DFT results

Task: estimate the r2SCAN+U result for ZnScCrO$_4$ in Imma.
Answer: stiffness matrix element C$_{44}$ 93.2 GPa, stiffness matrix element C$_{55}$ 91.1 GPa and stiffness matrix element C$_{66}$ 60.9 GPa

Q: What does r2SCAN give for Ca$_2$AuO$_2$Cl in R$\bar{3}$m?
A: The conduction-band effective mass is 0.65 m₀.

Q: What does r2SCAN+rVV10 give for Sr2ZnSe3 in Pnma?
A: The mean Sr Bader volume is 19.4 Å^3, the mean Zn Bader volume is 14.0 Å^3 and the mean Se Bader volume is 35.0 Å^3.

Q: What does r2SCAN+rVV10 give for NiTiTe2 in Pmna?
A: The mean imaginary part of the interband dielectric function from 800 to 2500 nm is 16.